Calculations on Al₃PAsSb [Cm] with GGA-PBE yield a mean electron effective mass of 0.33 m_e.
Calculations on Ga₅AlPAs₅ [P3m1] with GGA-PBE yield a mean electron effective mass of 0.05 m_e.
Calculations on ordered Zr₀.₇₅Ti₀.₂₅O₂ [Amm2] with GGA-PBE (remark: doubtful) yield a mean electron effective mass of 2.48 m_e.
Calculations on CdGe₂I₆ [P-3m1] (shear strain of +2.25% between the [11-20] and [1-100] directions) with rev-vdW-DF2 yield a mean electron effective mass of 0.63 m_e.